| formula | symmetry | method | remark | result |
|---|---|---|---|---|
| BaAl2SnO6 | R-3, No. 148 | DFT-r2SCAN | - | mean atomic volume 14.2 A^3/atom |
| Ta5Mo2 | R-3m | WC | - | DOS near E_F (about ±0.2 eV) 0.972 states/eV per atom |
| TaTe2H | R3m | rVV10 | without LO-TO splitting | ω_max(Γ) 849 1/cm |
| Pt3SSe3Te2 | P3m1 | r2SCAN+D3(BJ) | - | calculated E_g 0.00 eV |